* Ga₂CoHf (space group Cmcm, #63), (100) plane strained biaxially by +2%, remaining dimensions unchanged: PET-OMat-S (machine-learned potential) strain energy 10.42 meV atom⁻¹, mean in-plane normal stress in the tension-positive convention 5.323 GPa
* B1 NbC, [110]–[001] shear strain: +1.12%: MEAM (force field) strain energy 0.803 meV atom⁻¹, shear stress σs 1.938 GPa